Q: What does hybrid DFT (HSE06) give for a pair made of S incorporated on the O sublattice and C incorporated on the O sublattice in quartz (SiO₂) (space group P3₂21) (charge +1, spin 1/2, about C1 symmetry, nucleus: Si with 3 O at 1.60 to 1.64 Å and 1 C at 1.86 Å, 1.86 Å from the atom with the most spin)?
A: The site spin magnetisation (Voronoi-cell integration) is 0.014 electrons, the site-projected net spin of s character (PAW sphere) is -0.004 electrons, the l = 1 component of the spin population in the atom's PAW sphere is -0.003 electrons and the Nd↑ − Nd↓ in the atom's PAW sphere is 0.006 electrons.

Q: What does PBEsol on HSE06 geometries give for Ag on Hf's site in HfZrO4 (space group Pc) (polar orthorhombic phase, Hf and Zr in alternate (001) planes, charge 0, spin 1/2, about C1 symmetry, nucleus: Zr with 7 O at 2.09 to 2.26 Å, 2.09 Å from the atom with the most spin) (remark: hardly checked against measurements for such a metal; the isotropic part lacks core polarization)?
A: The axial hyperfine parameter b of ⁹¹Zr (defined by A∥ = a + 2b) is -0.75 MHz.

Q: What does r2SCAN on r2SCAN+rVV10 geometries give for a C atom (bonded to O and Co; one of 5 alike) of intact adsorbed dicobalt hexacarbonyl tert-butylacetylene on pristine monoclinic HfO₂(-111) (coverage 0.76 per nm²) (remark: at best metastable, as a reacted form is lower; less sure, as electrons probably drifted into a level that the hole pulls down)?
A: The Q_Bader of C (final state, incl. core-hole charge) is 0.45 e and the adsorbate's uptake of Bader electrons in response to core ionisation (overstates the charge transfer) is 0.13.

Q: What does DFT (r2SCAN) give for Fe migration by the vacancy mechanism in TiC (space group Fm-3m) (on C's site, paired with a vacancy of C, rich limits set by the pure elements or spontaneous vacancies, ignoring other compounds) (remark: this method missed its lab check; a lower path may be missing; diffusion in real samples may be far faster)?
A: The diffusion activation energy at the equilibrium vacancy concentration under Ti-rich conditions is 2.13 eV and the diffusion activation energy at the equilibrium vacancy concentration under C-rich conditions is 2.93 eV.

Q: What does DFT (r2SCAN) give for the metal atom (of those within 4 Å) whose 1s level changes most at an O vacancy (charge +2) in a-In–Ga–Zn–O with cation ratio In:Ga:Zn = 2:3:1 (remark: such values missed their lab check, which had only other elements; a learned potential made the glass; some sites include a lasting rearrangement of the glass)?
A: The mean magnitude of the ¹¹⁵In quadrupolar coupling constant C_Q over 14 sites where that atom is In is 286 MHz, the unsigned quadrupolar coupling C_Q of the ¹¹⁵In nucleus, lowest value among 14 sites where the species is In is 181 MHz, the unsigned quadrupolar coupling C_Q of the ¹¹⁵In nucleus, greatest value among 14 sites where the species is In is 666 MHz, the 1σ dispersion in the magnitude of C_Q (e²qQ/h) for ¹¹⁵In over 14 indium sites is 119 MHz, the unsigned ¹¹⁵In QCC (C_Q), avg. of the 4 sites with In–O CN of 4 is 364 MHz and the unsigned ¹¹⁵In QCC (C_Q), avg. of the 9 sites with In–O CN of 5 is 248 MHz.

Task: estimate the B3LYP-D4/C-PCM with no outer waters result for [Ag(C₂H₈N₂)₂]⁺(aq) (roughly tetrahedral, singlet, ligand bound by 4 amine N; ligand, in any protonation state: ethylenediamine).
Answer: d(N–H) of the most positively charged hydrogen 1.020 angstrom, vibrational zero-point energy 592.8 kJ/mol and CN of Ag 4

Task: estimate the DFT (r2SCAN) result for an In atom (bonded to 6 O; 3.86 Å from the defect) at an O vacancy (charge +2; the missing O was bonded to 4 In; nearest metals In at 2.1 Å, In at 2.3 Å, In at 2.5 Å, In at 2.6 Å and In at 3.3 Å) in a-In-Zn-O (cation ratio In:Zn = 2:1) (remark: such values missed their lab check, which had only other elements; a learned potential made the glass; the sign means little, as η is near 1).
Answer: QCC C_Q for In-115 195 MHz and η (EFG) 0.91

Q: What does rev-vdW-DF2 give for the elementary step CH₃OH* → CH₃O* + H* on CO-covered Ru(10-15) with 8.9 preadsorbed CO per nm² (1.35 nm² cell) (remark: this method missed its lab check on clean surfaces' barriers; the layer rearranges into a higher form than its reference, and a lower one may exist; the search may have missed a lower arrangement of the layer; any barrier to entering the layer is left out)?
A: The saddle-point energy with respect to the gaseous reactant is -0.34 eV.

Task: estimate the CCSD(T)//ωB97X-D3(BJ) result for the gas-phase dissociative electron attachment e⁻ + SeMe(OtBu) → SeMe + OtBu⁻ (remark: not checked against measurements).
Answer: thermodynamic energy threshold E_thr at 0 K 0.50 eV

Task: estimate the r2SCAN on r2SCAN+rVV10 geometries result for the reaction Ge-Se + H2 → Ge-H + H-Se of one molecule with one Ge-Se bond in glassy GeSe (at one 2.48 Å bond picked for a low transition state, with the attacked Ge bonded to 2 Se and 2 Ge, and the leaving Se to 2 Ge at an angle of 86° to the bond) (remark: the same calculation in r2SCAN+rVV10 missed its lab check on reaction energies; a learned potential made the glass; other bonds change too).
Answer: energy of reaction from the separated gas molecule and glass, negative when energetically favored 0.47 eV

Q: What does r2SCAN+rVV10 give for a C atom (in CH3O; bonded to 3 H and O) of the adsorbed product of the step MeOH → OMe* + H* (MeOH dissociates at a bond to H) on clean (110) surface of GaAs (coverage 0.74 per nm²) (remark: the product may have lower forms)?
A: The smallest bonded C–H distance is 1.09 angstrom, the largest bonded C–H distance is 1.10 angstrom, the d_C-O is 1.41 angstrom and the height relative to the topmost heavy atom of the surface before adsorption is 2.4 angstrom.

Task: estimate the DFT (r2SCAN) result for an O atom (bonded to 1 Ga and 3 Zn; 1.82 Å from the defect) at an O vacancy with one H 3.7 Å away (charge -1; as H on metal; the missing O was bonded to 1 Ga and 3 Zn; the metals nearest to the vacant site are Ga at 1.3 Å, Ga at 1.7 Å, Zn at 2.3 Å, Zn at 3.3 Å and Zn at 3.4 Å) in a-In–Ga–Zn–O with cation ratio In:Ga:Zn = 1:3:6 (remark: not checked against measurements; a learned potential made the glass; metals trap two of the electrons, and in HSE06 such forms are almost never as stable as charge +1; without the cell's charged background, about 0.2 eV higher per unit of positive charge; with the core hole its sign may differ).
Answer: initial-state contribution to the O 1s binding energy shift from the average over O atoms in the defect-free film -0.33 eV and initial-state O 1s core-level shift (CLS) from the same atom's binding energy in the pristine structure -0.13 eV

Task: estimate the r2SCAN ΔSCF on r2SCAN+rVV10 geometries result for a surface Rh atom (bonded to 9 Rh, and to I of the adsorbate; 0.1 Å above the adsorbate-free surface's top heavy atom; one of 3 alike) beside reacted HI (split into I (on Rh) and H (on Rh)) on clean Rh(111) (coverage 1.01 per nm²) (remark: its lab check passed, but had no case like this; other products may be lower).
Answer: Rh 3d5/2 binding energy (referenced to the Fermi level, calibrated to one measured line) 306.88 eV, XPS chemical shift of Rh 3d5/2 from the substrate component -0.34 eV, initial-state Rh 3d5/2 chemical shift referenced to the substrate signal -0.43 eV and final-state (screening) contribution to the Rh 3d5/2 binding energy shift from the substrate line 0.09 eV

Task: estimate the harmonic transition-state theory on RPBE//rev-vdW-DF2 result for the reaction Sc(Me-amd)3* → Sc(CH3NC(CH3)NCH2)(Me-amd)2* + H* on Al/Sc-terminated Al3Sc(111) precovered with 15.3 Al per nm² (2.03 nm² cell, Me-amd: N,N'-dimethylacetamidinate) (remark: the surface itself rearranges; the layer rearranges into a higher form than its reference, and a lower one may exist; may be too fast, as any rise to the separated fragments isn't counted).
Answer: log10(kf/s⁻¹) at 200 °C -6.0, log10(kf/s⁻¹) at 300 °C -2.8, log10(kf/s⁻¹) at 400 °C -0.5 and log₁₀ of the surface reaction probability per collision from the gas phase at 300 °C -23.2

Q: What does r2SCAN ΔSCF on r2SCAN+rVV10 geometries give for an O atom (bonded to O, and to Ge of the surface) of intact adsorbed O2 on clean p(2×2)-reconstructed Si₀.₅Ge₀.₅(100) surface with asymmetric dimers (coverage 0.82 per nm²) (remark: one random arrangement of the alloy; at best metastable, as a reacted form is lower; less sure, as electrons probably drifted into a level that the hole pulls down)?
A: The binding energy Eb of the oxygen 1s level with respect to the vacuum level of the surface without adsorbates (calibrated to one measured line) is 535.96 eV.

Task: estimate the LC-ωPBE-D3(BJ)/SMD//B3LYP-D4 result for the aqueous SiH(OH)₂-SiH₃ + H₃O⁺ reaction (acid hydrolysis of the Si–Si bond in a cluster model of silicon) (3 further explicit waters, etchant at 1 mol/L, an alternative to the lowest path found, associative path) (remark: this method missed its lab check; probably too high, as the hydronium must stay beside the bond).
Answer: activation free energy at 25 °C (largest rise from the reactants or any earlier minimum) 168.6 kJ/mol